Relaxed structures from a DFT study of Pt on Zn's site in MgZn3Se4 (P-43m)

They can include metastable forms and reference structures, such as a clean host or a free molecule. Learned potentials proposed many of the starting structures, and made any amorphous part.

A periodic cell (Mg6PtSe24Zn17, charge +2), relaxed in r2SCAN:
48
Lattice="-5.7376 -5.7376 5.7376 -5.7376 5.7376 5.7376 -5.7376 0 -11.4751" pbc="T T T"
Se -7.218 -1.442 -9.981
Se -7.384 1.609 -7.286
Se -10.01 -1.475 -7.169
Mg -5.697 0.144 -5.873
Zn -8.449 -2.776 -5.801
Mg -11.515 -0.094 -5.657
Zn -8.769 2.956 -5.67
Mg -11.518 -5.598 -5.605
Se -7.078 -1.396 -4.351
Se -10.052 1.438 -4.262
Se -9.827 -4.136 -4.184
Se -13.081 -1.58 -4.122
Zn -8.496 0.035 -2.995
Pt -11.479 -2.924 -2.881
Zn -2.868 -0.018 -2.869
Zn -11.478 2.892 -2.867
Zn -5.732 2.856 -2.872
Zn -14.464 0.04 -2.741
Se -9.888 -1.591 -1.615
Se -4.255 -1.48 -1.474
Se -12.907 1.441 -1.471
Se -7.235 1.477 -1.495
Se -9.997 4.297 -1.491
Mg -11.445 -0.097 -0.08
Mg -5.773 -0.023 -0.051
Zn -8.488 -2.98 0.033
Zn -8.621 2.872 0
Se -12.943 -1.48 1.437
Se -9.995 1.402 1.408
Se -9.994 -4.255 1.46
Se -7.209 -1.474 1.463
Se -4.381 1.466 1.478
Se -7.22 4.255 1.476
Zn -2.999 -0.038 2.782
Zn -11.395 2.868 2.805
Zn -5.744 -2.878 2.872
Zn -8.609 -0.013 2.868
Zn -5.812 2.864 2.928
Zn -14.207 -0.042 2.962
Se -7.219 -4.252 4.278
Se -10.012 -1.474 4.274
Se -7.217 1.404 4.326
Se -12.829 1.472 4.256
Se -4.402 4.337 4.353
Zn -8.725 -2.977 5.703
Zn -8.589 2.874 5.734
Mg -11.444 -0.021 5.79
Se -9.983 1.484 7.231

A periodic cell (Mg6PtSe24Zn17, charge +2, atomic moments summing to 1.5 μB), relaxed in r2SCAN:
48
Lattice="-5.7376 -5.7376 5.7376 -5.7376 5.7376 5.7376 -5.7376 0 -11.4751" pbc="T T T"
Se -7.195 -1.451 -9.992
Se -9.977 -1.444 -7.23
Se -7.278 1.6 -7.193
Zn -8.497 -2.777 -5.837
Mg -5.691 0.061 -5.762
Zn -8.726 2.961 -5.634
Se -9.947 -4.136 -4.277
Se -7.149 -1.447 -4.307
Se -10.033 1.427 -4.252
Pt -11.481 -2.841 -2.862
Zn -8.541 -0.004 -2.935
Zn -2.872 -0.039 -2.87
Zn -11.478 2.873 -2.867
Zn -5.759 2.865 -2.858
Se -7.149 -4.252 -1.474
Se -4.255 -1.483 -1.46
Se -12.925 1.431 -1.482
Se -7.237 1.454 -1.479
Se -10.02 4.289 -1.485
Se -9.933 -1.58 -1.447
Mg -11.487 -0.031 0.011
Mg -5.749 -0.016 -0.025
Zn -8.618 2.868 -0.011
Zn -8.491 -2.983 0.111
Se -9.992 1.436 1.437
Se -10.011 -4.264 1.503
Se -7.191 -1.465 1.482
Se -12.978 -1.443 1.496
Se -4.324 1.481 1.472
Se -7.224 4.254 1.461
Zn -2.903 0.012 2.786
Zn -11.412 2.868 2.838
Zn -5.716 -2.875 2.855
Zn -8.607 -0.009 2.869
Zn -5.798 2.868 2.893
Zn -14.309 0.019 2.951
Se -7.202 -4.267 4.231
Se -10.023 -1.465 4.257
Se -7.218 1.436 4.297
Se -4.331 4.291 4.307
Zn -8.72 -2.989 5.622
Mg -5.732 -0.033 5.729
Zn -8.595 2.867 5.742
Mg -5.787 -5.678 5.761
Mg -11.468 -0.017 5.764
Se -7.286 -1.588 7.19
Se -9.976 1.454 7.214
Zn -8.671 -0.006 8.671

A periodic cell (Mg6PtSe24Zn17, charge +4), relaxed in r2SCAN:
48
Lattice="-5.7376 -5.7376 5.7376 -5.7376 5.7376 5.7376 -5.7376 0 -11.4751" pbc="T T T"
Se -7.211 -1.476 -9.997
Se -7.273 1.575 -7.294
Zn -8.511 -2.736 -5.808
Mg -5.687 0.045 -5.751
Zn -8.735 2.992 -5.64
Se -7.169 -1.435 -4.278
Se -10.032 1.46 -4.259
Se -9.981 -4.154 -4.151
Se -13.016 -1.549 -4.179
Zn -8.492 0.105 -2.973
Zn -2.876 -0.009 -2.861
Zn -11.495 2.881 -2.853
Pt -11.492 -2.818 -2.843
Zn -14.457 0.089 -2.752
Zn -5.75 2.879 -2.84
Se -7.165 -4.243 -1.481
Se -9.95 -1.544 -1.539
Se -4.253 -1.463 -1.462
Se -7.236 1.49 -1.454
Se -10.031 4.263 -1.457
Se -12.949 1.465 -1.441
Mg -11.504 0.008 0.036
Mg -5.754 -0.013 -0.024
Mg -0.074 0.042 0.035
Zn -8.616 2.878 0.035
Zn -8.481 -2.998 0.119
Se -10.025 -4.243 1.498
Se -12.973 -1.451 1.493
Se -7.213 -1.461 1.478
Se -9.993 1.445 1.463
Se -4.327 1.496 1.494
Se -7.23 4.274 1.483
Zn -2.968 -0.072 2.734
Zn -5.735 -2.876 2.851
Zn -8.611 -0.004 2.874
Zn -11.412 2.888 2.851
Zn -5.811 2.886 2.905
Zn -14.285 -0.06 3.02
Se -7.202 -4.246 4.257
Se -10.01 -1.456 4.275
Se -4.273 -1.456 4.267
Se -7.225 1.439 4.286
Se -4.326 4.306 4.301
Zn -8.743 -2.999 5.628
Mg -5.729 0.007 5.726
Zn -8.606 2.865 5.711
Mg -11.476 -0.012 5.777
Se -9.982 1.48 7.205

A periodic cell (Mg6PtSe24Zn17), relaxed in r2SCAN:
48
Lattice="-5.7376 -5.7376 5.7376 -5.7376 5.7376 5.7376 -5.7376 0 -11.4751" pbc="T T T"
Se -7.198 -1.392 -9.961
Zn -8.608 0.136 -8.596
Se -9.941 -1.43 -7.226
Se -7.334 1.681 -7.107
Zn -8.443 -2.821 -5.865
Mg -5.734 0.135 -5.807
Mg -11.484 -5.604 -5.671
Mg -11.503 -0.12 -5.697
Zn -8.781 2.924 -5.61
Se -9.883 -4.066 -4.367
Se -7.121 -1.428 -4.324
Se -10.068 1.382 -4.211
Pt -11.475 -2.89 -2.868
Zn -8.614 -0.126 -2.865
Zn -2.871 -0.046 -2.868
Zn -11.476 2.879 -2.869
Zn -5.795 2.859 -2.908
Se -7.133 -4.256 -1.451
Se -4.252 -1.496 -1.45
Se -12.887 1.384 -1.527
Se -7.252 1.439 -1.501
Se -10.017 4.343 -1.511
Se -9.894 -1.664 -1.376
Mg -11.454 -0.117 -0.04
Mg -5.762 -0.014 -0.025
Zn -8.641 2.875 -0.048
Zn -8.472 -2.93 0.128
Se -10.009 1.433 1.416
Se -9.993 -4.276 1.501
Se -7.147 -1.457 1.534
Se -13.013 -1.429 1.489
Se -4.341 1.481 1.452
Se -7.227 4.24 1.452
Zn -11.434 2.867 2.832
Zn -5.682 -2.878 2.903
Zn -8.61 0.01 2.871
Zn -14.341 0.133 2.864
Zn -5.778 2.866 2.904
Se -7.222 -4.274 4.236
Se -10.073 -1.46 4.205
Se -7.205 1.434 4.32
Se -4.358 4.313 4.32
Zn -8.742 -2.929 5.61
Mg -11.454 -0.015 5.767
Zn -8.568 2.882 5.782
Se -7.323 -1.667 7.121
Se -9.962 1.444 7.234
Zn -8.602 -0.12 8.598

A periodic cell (Mg6PtSe24Zn17, atomic moments summing to 1.5 μB), relaxed in r2SCAN with forces of up to 0.13 eV/Å left:
48
Lattice="-5.7376 -5.7376 5.7376 -5.7376 5.7376 5.7376 -5.7376 0 -11.4751" pbc="T T T"
Se -7.225 -1.426 -9.978
Se -7.384 1.506 -7.109
Zn -8.486 -2.809 -5.812
Mg -5.726 0.076 -5.791
Mg -11.491 -5.664 -5.684
Mg -11.497 -0.045 -5.687
Zn -8.731 2.924 -5.666
Se -9.819 -4.245 -4.373
Se -7.144 -1.427 -4.298
Se -12.958 -1.524 -4.199
Se -10.049 1.454 -4.235
Pt -11.471 -3.139 -2.882
Zn -8.595 -0.025 -2.895
Zn -2.868 -0.008 -2.868
Zn -11.476 2.895 -2.869
Zn -5.731 2.86 -2.877
Zn -14.361 -0.022 -2.843
Se -7.164 -4.255 -1.465
Se -10.003 -1.527 -1.536
Se -4.26 -1.475 -1.466
Se -12.906 1.456 -1.503
Se -7.218 1.466 -1.488
Se -9.99 4.311 -1.495
Zn -8.594 -2.868 -0.016
Mg -11.462 -0.044 -0.048
Mg -5.751 -0.002 -0.015
Zn -8.619 2.87 -0.019
Se -10.005 1.446 1.442
Se -9.988 -4.259 1.463
Se -12.928 -1.481 1.455
Se -7.208 -1.469 1.465
Se -4.313 1.483 1.465
Se -7.218 4.26 1.467
Zn -11.453 2.872 2.844
Zn -5.746 -2.875 2.877
Zn -14.268 0.011 2.86
Zn -8.609 -0.007 2.87
Zn -2.938 0.021 2.88
Zn -5.761 2.872 2.894
Se -7.227 -4.255 4.277
Se -10.014 -1.468 4.274
Se -4.287 -1.473 4.283
Se -7.211 1.447 4.296
Se -4.336 4.31 4.299
Zn -8.625 -2.863 5.753
Mg -11.467 0 5.758
Zn -8.595 2.873 5.755
Se -9.998 1.47 7.226

A periodic cell (Mg6PtSe24Zn17, charge -2), relaxed in r2SCAN with forces of up to 0.18 eV/Å left:
48
Lattice="-5.7376 -5.7376 5.7376 -5.7376 5.7376 5.7376 -5.7376 0 -11.4751" pbc="T T T"
Zn -8.626 0.027 -8.518
Se -7.275 1.509 -7.178
Se -10.022 -1.471 -7.126
Mg -5.741 0.076 -5.817
Zn -8.666 2.821 -5.722
Mg -11.438 -5.676 -5.639
Zn -8.653 -2.935 -5.635
Se -7.126 -1.465 -4.329
Se -10.077 -4.178 -4.152
Se -10.058 1.449 -4.22
Zn -8.476 0.038 -2.932
Zn -2.872 -0.004 -2.86
Zn -11.513 2.88 -2.837
Pt -11.561 -2.317 -2.336
Se -4.288 -1.488 -1.49
Se -13.017 1.506 -1.479
Se -7.128 1.542 -1.484
Se -10.002 4.286 -1.486
Se -9.589 -1.351 -1.349
Mg -11.715 -0.431 -0.457
Zn -8.444 -2.913 0.031
Mg -5.744 0.001 -0.011
Zn -8.678 2.813 -0.009
Se -10.121 1.354 1.325
Se -9.962 -4.26 1.446
Se -12.993 -1.494 1.473
Se -7.142 -1.447 1.541
Se -1.507 -1.449 1.488
Se -4.3 1.466 1.483
Se -7.246 4.242 1.461
Zn -11.431 -2.817 2.818
Zn -14.379 0.052 2.789
Zn -8.654 0.062 2.792
Zn -11.437 2.805 2.783
Zn -5.756 2.879 2.89
Zn -5.736 -2.849 2.959
Se -9.982 -1.445 4.237
Se -12.875 1.411 4.241
Se -7.227 -4.282 4.308
Se -7.238 1.475 4.271
Se -4.327 4.295 4.298
Mg -11.47 -0.045 5.74
Zn -8.615 -2.829 5.78
Mg -5.809 -0.032 5.805
Zn -8.626 2.877 5.754
Se -7.289 -1.446 7.237
Se -10.077 1.5 7.212
Zn -8.646 0.007 8.585

A periodic cell (Mg6PtSe24Zn17, charge -1, atomic moments summing to 0.8 μB), relaxed in r2SCAN with forces of up to 0.16 eV/Å left:
48
Lattice="-5.7376 -5.7376 5.7376 -5.7376 5.7376 5.7376 -5.7376 0 -11.4751" pbc="T T T"
Se -7.22 -1.445 -9.988
Zn -8.582 0.064 -8.565
Se -7.187 1.604 -7.236
Se -9.976 -1.428 -7.15
Mg -5.722 0.074 -5.821
Mg -11.432 -5.675 -5.652
Zn -8.617 -2.913 -5.679
Mg -11.533 -0.055 -5.676
Zn -8.651 2.828 -5.727
Se -7.138 -1.443 -4.325
Se -10.03 -4.182 -4.208
Se -10.038 1.427 -4.238
Zn -8.525 -0.012 -2.903
Zn -11.494 2.87 -2.859
Zn -2.862 -0.018 -2.848
Pt -11.612 -2.197 -2.546
Se -4.277 -1.494 -1.477
Se -12.992 1.489 -1.496
Se -7.174 1.492 -1.478
Se -9.998 4.284 -1.502
Se -9.674 -1.433 -1.281
Mg -11.589 -0.218 -0.251
Mg -5.754 -0.024 -0.01
Zn -8.667 2.826 -0.015
Zn -8.427 -2.969 0.099
Se -10.095 1.387 1.369
Se -9.976 -4.284 1.473
Se -12.974 -1.496 1.457
Se -7.162 -1.451 1.547
Se -4.318 1.449 1.483
Se -7.244 4.231 1.469
Zn -11.472 -2.856 2.83
Zn -8.665 0.03 2.832
Zn -14.365 0.051 2.784
Zn -11.45 2.832 2.809
Zn -5.773 2.858 2.901
Zn -5.72 -2.825 2.959
Se -10.027 -1.471 4.243
Se -7.208 -4.281 4.294
Se -12.881 1.42 4.251
Se -7.245 1.449 4.289
Se -4.334 4.267 4.308
Zn -8.682 -2.915 5.71
Mg -11.472 -0.04 5.76
Zn -8.615 2.872 5.767
Se -7.416 -1.451 7.172
Se -10.071 1.508 7.226
Zn -8.692 0.01 8.628

A periodic cell (Mg6PtSe24Zn17, charge +1, atomic moments summing to 0.8 μB), relaxed in r2SCAN:
48
Lattice="-5.7376 -5.7376 5.7376 -5.7376 5.7376 5.7376 -5.7376 0 -11.4751" pbc="T T T"
Se -7.201 -1.4 -9.983
Se -9.972 -1.446 -7.229
Se -7.383 1.627 -7.095
Zn -8.429 -2.787 -5.89
Mg -5.72 0.109 -5.776
Mg -11.497 -5.631 -5.701
Mg -11.48 -0.081 -5.705
Zn -8.787 2.954 -5.587
Se -9.83 -4.121 -4.386
Se -7.137 -1.428 -4.321
Se -12.96 -1.63 -4.223
Se -10.075 1.422 -4.215
Pt -11.474 -3.129 -2.874
Zn -8.599 -0.062 -2.913
Zn -2.869 -0.013 -2.869
Zn -11.478 2.914 -2.868
Zn -5.762 2.861 -2.862
Zn -14.357 -0.059 -2.827
Se -7.137 -4.243 -1.466
Se -9.999 -1.627 -1.51
Se -4.247 -1.48 -1.462
Se -12.878 1.42 -1.522
Se -7.256 1.442 -1.494
Se -10.015 4.337 -1.489
Zn -8.533 -2.925 0.048
Mg -11.476 -0.079 -0.028
Mg -5.756 -0.009 -0.028
Zn -8.631 2.874 -0.027
Se -10.002 1.426 1.422
Se -9.999 -4.248 1.49
Se -7.194 -1.467 1.473
Se -12.982 -1.446 1.497
Se -4.338 1.491 1.467
Se -7.23 4.255 1.463
Zn -2.909 0.068 2.835
Zn -11.418 2.876 2.826
Zn -5.714 -2.875 2.861
Zn -8.608 -0.008 2.87
Zn -14.302 0.066 2.908
Zn -5.796 2.871 2.91
Se -7.215 -4.247 4.248
Se -10.024 -1.467 4.265
Se -7.213 1.424 4.318
Se -4.344 4.308 4.318
Zn -8.682 -2.926 5.687
Mg -11.462 -0.008 5.769
Zn -8.581 2.878 5.762
Se -9.96 1.447 7.23

A periodic cell (Mg6PtSe24Zn17, charge +1, atomic moments summing to 2.2 μB), relaxed in r2SCAN with forces of up to 0.11 eV/Å left:
48
Lattice="-5.7376 -5.7376 5.7376 -5.7376 5.7376 5.7376 -5.7376 0 -11.4751" pbc="T T T"
Se -7.247 1.463 -7.195
Zn -8.567 -2.827 -5.768
Mg -5.697 0 -5.739
Zn -8.648 2.907 -5.708
Se -9.973 -4.268 -4.276
Se -7.19 -1.458 -4.279
Se -10.012 1.464 -4.27
Pt -11.48 -2.863 -2.864
Zn -8.561 0.035 -2.911
Zn -2.869 -0.008 -2.869
Zn -11.478 2.866 -2.868
Zn -5.734 2.861 -2.864
Se -7.185 -4.267 -1.472
Se -9.964 -1.461 -1.467
Se -4.264 -1.474 -1.474
Se -12.943 1.464 -1.466
Se -7.207 1.47 -1.466
Se -10.002 4.261 -1.478
Zn -8.559 -2.911 0.029
Mg -11.49 0.007 0.011
Mg -5.739 -0.011 -0.011
Mg -0.044 0.002 0.003
Zn -8.607 2.862 0.006
Se -10.002 -4.261 1.472
Se -12.943 -1.47 1.471
Se -7.206 -1.467 1.469
Se -10 1.457 1.464
Se -4.292 1.47 1.473
Se -7.215 4.263 1.473
Zn -2.906 -0.024 2.827
Zn -5.742 -2.876 2.862
Zn -14.309 -0.022 2.909
Zn -8.607 -0.009 2.868
Zn -11.457 2.866 2.86
Zn -5.756 2.868 2.876
Se -7.212 -4.259 4.265
Se -10.011 -1.466 4.268
Se -4.274 -1.47 4.269
Se -7.213 1.459 4.271
Se -4.288 4.28 4.282
Zn -8.655 -2.91 5.707
Mg -11.477 -0.012 5.75
Mg -5.728 0.008 5.727
Zn -8.608 2.862 5.728
Se -7.251 -1.462 7.206
Se -10.008 1.471 7.202
Se -7.214 4.259 7.215
Zn -8.653 0.034 8.646

A periodic cell (Mg6PtSe24Zn17, charge +3, atomic moments summing to 0.7 μB), relaxed in r2SCAN:
48
Lattice="-5.7376 -5.7376 5.7376 -5.7376 5.7376 5.7376 -5.7376 0 -11.4751" pbc="T T T"
Se -7.209 -1.468 -9.985
Se -7.307 1.583 -7.287
Se -10 -1.469 -7.192
Zn -8.468 -2.749 -5.809
Mg -5.674 0.071 -5.804
Mg -11.533 -5.669 -5.662
Mg -11.482 -0.037 -5.716
Zn -8.735 2.979 -5.654
Se -7.119 -1.422 -4.307
Se -10.03 1.448 -4.271
Se -9.907 -4.15 -4.172
Se -13.048 -1.556 -4.157
Zn -8.492 0.071 -2.988
Pt -11.48 -2.853 -2.866
Zn -2.864 -0.011 -2.868
Zn -11.474 2.878 -2.864
Zn -5.73 2.86 -2.851
Zn -14.467 0.083 -2.739
Se -9.911 -1.562 -1.566
Se -4.247 -1.474 -1.476
Se -12.922 1.453 -1.456
Se -7.226 1.471 -1.476
Se -9.998 4.27 -1.481
Mg -11.472 -0.035 -0.013
Mg -5.75 -0.023 -0.037
Zn -8.606 2.865 0.015
Zn -8.475 -2.992 0.081
Se -9.982 1.418 1.432
Se -10.005 -4.25 1.475
Se -12.944 -1.469 1.468
Se -7.209 -1.463 1.467
Se -4.346 1.482 1.488
Se -7.221 4.262 1.479
Zn -2.977 -0.057 2.752
Zn -11.388 2.864 2.826
Zn -5.74 -2.872 2.856
Zn -8.603 -0.008 2.873
Zn -5.815 2.87 2.917
Zn -14.229 -0.058 2.994
Se -7.198 -4.249 4.269
Se -10.001 -1.466 4.274
Se -7.221 1.423 4.31
Se -12.86 1.481 4.257
Se -4.351 4.313 4.321
Zn -8.731 -2.994 5.659
Zn -8.599 2.871 5.724
Mg -11.457 -0.022 5.782
Se -9.984 1.481 7.217

A periodic cell (Mg6PtSe24Zn17, atomic moments summing to 1.5 μB), relaxed in r2SCAN with forces of up to 0.15 eV/Å left:
48
Lattice="-5.7376 -5.7376 5.7376 -5.7376 5.7376 5.7376 -5.7376 0 -11.4751" pbc="T T T"
Mg -5.741 0.012 -11.403
Se -10.011 -1.532 -7.175
Se -7.3 1.466 -7.189
Zn -8.482 -2.881 -5.787
Mg -5.698 0.02 -5.812
Mg -11.5 -0.106 -5.677
Zn -8.677 2.835 -5.716
Se -9.787 -4.352 -4.332
Se -7.122 -1.475 -4.31
Se -10.017 1.393 -4.26
Se -12.95 4.243 -4.236
Pt -11.448 -3.06 -2.992
Zn -8.563 -0.065 -2.903
Zn -2.843 -0.058 -2.867
Zn -11.449 2.83 -2.885
Zn -5.709 2.794 -2.886
Se -9.967 -1.57 -1.54
Se -4.246 -1.524 -1.475
Se -12.897 1.408 -1.502
Se -7.191 1.411 -1.487
Se -9.968 4.233 -1.494
Mg -11.447 -0.102 -0.056
Zn -8.564 -2.925 -0.027
Mg -5.737 -0.065 -0.012
Zn -8.588 2.814 -0.017
Se -12.905 -1.559 1.439
Se -9.989 1.392 1.429
Se -9.962 -4.319 1.452
Se -7.205 -1.518 1.469
Se -4.311 1.415 1.48
Se -7.197 4.207 1.47
Zn -11.431 2.818 2.831
Zn -5.759 -2.913 2.895
Zn -14.223 -0.088 2.877
Zn -8.607 -0.056 2.871
Zn -2.918 -0.047 2.886
Zn -5.76 2.811 2.903
Se -7.219 -4.307 4.302
Se -10.01 -1.523 4.265
Se -12.873 1.423 4.267
Se -7.209 1.388 4.304
Se -4.332 4.246 4.31
Zn -8.648 -2.923 5.758
Mg -11.449 -0.055 5.762
Zn -8.583 2.828 5.751
Se -10.015 1.452 7.225
Se -7.306 -1.518 7.275
Zn -8.673 -0.028 8.655

A periodic cell (Mg6PtSe24Zn17, charge -2), relaxed in r2SCAN with forces of up to 0.17 eV/Å left:
48
Lattice="-5.7376 -5.7376 5.7376 -5.7376 5.7376 5.7376 -5.7376 0 -11.4751" pbc="T T T"
Zn -8.585 0.123 -8.528
Se -7.136 1.629 -7.294
Se -9.992 -1.396 -7.147
Mg -5.808 0.091 -5.807
Zn -8.551 2.872 -5.804
Mg -11.412 -5.664 -5.665
Zn -8.624 -2.909 -5.697
Se -10.067 1.594 -4.358
Se -7.221 -1.432 -4.314
Se -10.035 -4.164 -4.205
Se -4.286 1.412 -4.204
Zn -9.189 -0.398 -3.234
Zn -11.501 2.944 -2.887
Zn -2.884 -0.036 -2.823
Zn -5.773 2.902 -2.837
Pt -11.24 -1.825 -2.674
Se -7.264 1.503 -1.558
Se -4.332 -1.464 -1.454
Se -13.003 1.554 -1.536
Se -10.023 4.326 -1.488
Se -9.511 -1.378 -1.032
Mg -11.582 -0.199 -0.38
Mg -5.846 0.066 -0.051
Zn -8.638 2.824 -0.057
Zn -8.427 -3.1 0.174
Se -12.925 -1.442 1.421
Se -10.132 1.447 1.358
Se -1.514 -1.393 1.466
Se -4.329 1.483 1.466
Se -7.25 4.27 1.456
Se -7.144 -1.455 1.554
Zn -14.376 0.032 2.755
Zn -8.687 0.05 2.777
Zn -11.5 2.867 2.813
Zn -5.765 2.914 2.875
Zn -5.7 -2.804 2.963
Se -12.884 1.391 4.245
Se -7.283 1.517 4.23
Se -7.194 -4.275 4.286
Se -9.973 -1.459 4.259
Mg -11.454 -0.043 5.743
Mg -5.809 0.06 5.739
Zn -8.602 -2.885 5.763
Zn -8.64 2.913 5.753
Se -7.294 -1.373 7.164
Se -10.072 1.523 7.203
Zn -8.653 0.047 8.571
Se -10.036 -1.418 9.999

A periodic cell (Mg6PtSe24Zn17, charge -1, atomic moments summing to 0.8 μB), relaxed in r2SCAN with forces of up to 0.16 eV/Å left:
48
Lattice="-5.7376 -5.7376 5.7376 -5.7376 5.7376 5.7376 -5.7376 0 -11.4751" pbc="T T T"
Zn -8.592 0.091 -8.553
Se -7.197 1.599 -7.282
Se -9.97 -1.449 -7.197
Zn -8.577 -2.906 -5.766
Mg -5.824 0.11 -5.799
Zn -8.595 2.863 -5.794
Mg -11.475 -5.636 -5.679
Mg -11.473 -0.006 -5.731
Se -7.191 -1.468 -4.323
Se -10.053 1.535 -4.307
Se -10.049 -4.09 -4.226
Se -4.303 1.451 -4.229
Pt -11.172 -2.088 -3.056
Zn -8.943 -0.279 -3.102
Zn -5.753 -2.829 -2.859
Zn -2.902 -0.032 -2.864
Zn -11.486 2.925 -2.873
Zn -5.833 2.874 -2.867
Se -7.304 1.452 -1.554
Se -7.187 -4.266 -1.458
Se -12.922 1.447 -1.516
Se -10.044 4.335 -1.466
Se -4.296 -1.452 -1.432
Se -9.79 -1.432 -1.169
Zn -8.618 2.867 -0.066
Mg -11.497 0.005 0.025
Mg -5.829 0.059 -0.042
Zn -8.487 -2.975 0.162
Se -7.239 4.279 1.444
Se -13.02 -1.411 1.474
Se -7.169 -1.438 1.542
Se -1.482 -1.408 1.479
Se -10.025 1.514 1.477
Se -4.334 1.479 1.459
Zn -5.698 -2.838 2.908
Zn -8.626 0.042 2.881
Zn -14.418 0.097 2.854
Zn -5.753 2.924 2.869
Se -7.22 -4.272 4.238
Se -10.057 -1.456 4.218
Se -7.208 1.51 4.267
Zn -8.703 -2.921 5.656
Mg -11.468 -0.001 5.742
Zn -8.591 2.903 5.752
Se -7.354 -1.427 7.021
Se -10.017 1.5 7.198
Zn -8.622 -0.014 8.57
Se -10.044 -1.399 10.023

A periodic cell (Mg6PtSe24Zn17, charge -2), relaxed in r2SCAN with forces of up to 0.18 eV/Å left:
48
Lattice="-5.7376 -5.7376 5.7376 -5.7376 5.7376 5.7376 -5.7376 0 -11.4751" pbc="T T T"
Se -7.605 1.452 -7.122
Mg -5.558 0.321 -6.252
Zn -8.448 -2.713 -5.759
Zn -8.773 3.03 -5.717
Mg -11.595 -0.049 -5.614
Mg -11.667 -5.407 -5.211
Se -6.987 -1.272 -4.436
Se -9.615 -4.285 -4.348
Se -10.039 1.472 -4.268
Se -13.004 -1.516 -4.143
Zn -5.749 -2.795 -2.98
Pt -11.48 -3.869 -2.866
Zn -8.553 -0.055 -2.934
Zn -2.869 0.001 -2.869
Zn -11.479 2.846 -2.866
Zn -5.686 2.809 -2.949
Zn -14.402 -0.06 -2.804
Se -9.949 -1.515 -1.596
Se -7.117 -4.22 -1.486
Se -4.274 -1.47 -1.47
Se -12.917 1.467 -1.467
Se -7.158 1.456 -1.515
Se -9.883 4.213 -1.541
Zn -8.578 -2.765 -0.071
Mg -11.357 -0.051 -0.124
Mg -5.743 0.01 0.002
Zn -8.562 2.829 -0.022
Se -9.928 -4.269 1.381
Se -12.832 -1.507 1.392
Se -9.988 1.46 1.441
Se -7.174 -1.463 1.502
Se -1.596 -1.527 1.542
Se -4.358 1.517 1.485
Se -7.203 4.269 1.47
Zn -14.17 -0.043 2.842
Zn -5.79 -2.931 2.945
Zn -8.606 0 2.87
Zn -3.045 -0.044 2.895
Zn -5.724 2.946 2.976
Se -10.042 -1.462 4.235
Se -4.386 -1.508 4.345
Se -7.222 1.462 4.293
Se -7.285 -4.27 4.356
Se -4.494 4.469 4.437
Mg -11.473 0.011 5.736
Zn -8.637 -2.766 5.804
Zn -8.65 2.828 5.756
Se -10.054 1.456 7.251

A periodic cell (Mg6PtSe24Zn17, charge -2), relaxed in r2SCAN with forces of up to 0.24 eV/Å left:
48
Lattice="-5.7376 -5.7376 5.7376 -5.7376 5.7376 5.7376 -5.7376 0 -11.4751" pbc="T T T"
Zn -8.597 0.023 -8.467
Se -7.189 1.553 -7.253
Se -10.049 -1.453 -7.108
Mg -5.777 0.048 -5.832
Zn -8.606 2.794 -5.755
Mg -11.435 -5.686 -5.621
Zn -8.677 -2.889 -5.622
Mg -11.504 -0.069 -5.537
Se -7.14 -1.463 -4.3
Se -10.07 -4.177 -4.153
Se -10.006 1.492 -4.215
Zn -8.521 0.005 -2.898
Zn -2.878 -0.033 -2.843
Zn -11.502 2.89 -2.848
Pt -11.453 -1.927 -2.684
Se -4.287 -1.507 -1.471
Se -7.136 1.536 -1.485
Se -13.052 1.566 -1.481
Se -9.986 4.284 -1.492
Se -9.572 -1.407 -1.279
Mg -11.703 -0.352 -0.547
Mg -5.766 -0.021 -0.009
Zn -8.663 2.818 0.002
Zn -8.441 -3.013 0.071
Se -10.104 1.363 1.337
Se -12.935 -1.478 1.408
Se -9.987 -4.315 1.464
Se -7.171 -1.469 1.541
Se -1.511 -1.45 1.496
Se -4.317 1.416 1.504
Se -7.229 4.225 1.488
Zn -11.441 -2.825 2.805
Zn -14.359 0.026 2.755
Zn -8.646 0.063 2.819
Zn -11.432 2.801 2.79
Zn -5.753 2.845 2.92
Zn -5.753 -2.837 2.973
Se -9.989 -1.469 4.238
Se -12.866 1.38 4.233
Se -7.224 -4.306 4.313
Se -7.208 1.435 4.32
Se -4.331 4.28 4.321
Zn -8.669 -2.92 5.758
Mg -11.464 -0.067 5.751
Zn -8.61 2.857 5.76
Se -7.459 -1.399 7.186
Se -10.106 1.52 7.215
Zn -8.716 0.057 8.636

A periodic cell (Mg6PtSe24Zn17, charge -1, atomic moments summing to 0.8 μB), relaxed in r2SCAN with forces of up to 0.15 eV/Å left:
48
Lattice="-5.7376 -5.7376 5.7376 -5.7376 5.7376 5.7376 -5.7376 0 -11.4751" pbc="T T T"
Se -7.217 -1.425 -9.974
Se -10.01 -1.469 -7.186
Se -7.38 1.513 -7.105
Zn -8.48 -2.837 -5.816
Mg -5.731 0.108 -5.81
Mg -11.488 -5.63 -5.661
Mg -11.524 -0.071 -5.677
Zn -8.729 2.897 -5.666
Se -9.826 -4.233 -4.385
Se -7.134 -1.426 -4.305
Se -10.051 1.424 -4.225
Pt -11.478 -3.161 -2.886
Zn -2.87 -0.003 -2.869
Zn -11.474 2.874 -2.871
Zn -5.752 2.86 -2.905
Zn -8.615 -0.079 -2.848
Se -7.17 -4.252 -1.46
Se -9.959 -1.563 -1.463
Se -4.264 -1.469 -1.46
Se -12.897 1.425 -1.517
Se -7.216 1.469 -1.49
Se -9.999 4.315 -1.499
Mg -11.428 -0.069 -0.057
Zn -8.555 -2.828 0.023
Mg -5.754 0.009 -0.008
Zn -8.62 2.88 -0.033
Se -12.942 -1.47 1.45
Se -10.007 1.466 1.438
Se -9.977 -4.256 1.465
Se -7.171 -1.448 1.515
Se -4.308 1.484 1.461
Se -7.217 4.266 1.462
Zn -14.3 0.042 2.834
Zn -11.466 2.872 2.845
Zn -5.727 -2.877 2.905
Zn -8.611 0.021 2.873
Zn -2.912 0.044 2.904
Zn -5.749 2.874 2.893
Se -10.05 -1.449 4.229
Se -7.239 -4.256 4.273
Se -7.208 1.466 4.303
Se -4.346 4.311 4.307
Zn -8.663 -2.832 5.714
Mg -11.466 0.011 5.75
Zn -8.598 2.882 5.772
Se -7.259 -1.568 7.204
Se -9.999 1.468 7.231
Zn -8.601 -0.08 8.59
